Computed values

At the DFT-PBE level, Ge7C (P-43m) shows a Vickers hardness predicted by an empirical model of 7.114 GPa, a polycrystalline longitudinal sound velocity of 5.107 km s⁻¹, a polycrystalline transverse sound velocity of 2.999 km s⁻¹ and a Θ_D (elastic) of 360.9 K.
According to DFT-PBEsol, Si5C3 (P-43m) has a Vickers hardness predicted by an empirical model of 17.26 GPa, a polycrystalline longitudinal sound velocity of 10.40 km s⁻¹, a polycrystalline transverse sound velocity of 6.242 km s⁻¹ and a Θ_D (elastic) of 886.2 K.